Calculated properties

crystal; symmetry; case; measured; theory; remark; computed energy gap [eV]
Sc3In2N5; C2/m; (100) surface, 18.6 Å film; -; GGA-PBEsol; -; 0.26
orthorhombic V3Si4As2; C222, no. 21; -; -; DFT-LDA; -; 0.00
trigonal NbGeCSi; P3m1, no. 156; -; -; PW91; -; 0.00
monoclinic Ge2BiSbTe5(010) slab; Cm, no. 8; 12.1 Å thick layer; -; DFT-LDA; -; 0.49
orthorhombic Ag2CuSn(100) slab; Pmmn, no. 59; 4.7 Å thick layer; -; GGA-PBEsol; -; 0.00
GeSi3H; -; sheet; -; HSE06@PBE; -; 1.15
monoclinic YTaBr4Cl4; P2, no. 3; -; -; PBE+D3(BJ); -; 1.36
tetragonal ScInN2; P4/mmm, no. 123; -; -; LAK; -; 1.35
rhombohedral CdHgSSe(11-20) slab; R3m, no. 160; 8.6 Å thick layer; -; GGA-PBE; -; 1.01
Nb2AlN3; C2/m; -; -; GGA-PBEsol; -; 0.00
θ-Al2O3; C2/m; (100) surface, 17.3 Å film; bulk Al2O3 (θ, C2/m): band gap 7.4 eV; HSE06@PBE; -; 6.10
tetragonal Bi2OSe2(100) slab; P4/nmm, no. 129; 8.1 Å thick layer; -; GGA-PBEsol; -; 0.77
monoclinic Ti3ZrS8; P2/m, no. 10; -; -; PBE+rVV10L; -; 0.00
Nb2S2TeSe; -; nanosheet; -; HSEsol; -; 0.00
trigonal Be2BiI(11-20) slab; P3m1, no. 156; 6.2 Å thick layer; -; HSE06+D3(BJ); doubtful: the cells may differ in a second way, such as a distortion that only some of them made, so their differences needn't come from the stated change; 0.58
tetragonal SrZrO3; I4/mcm, no. 140; -; -; HSE06@PBE; -; 5.60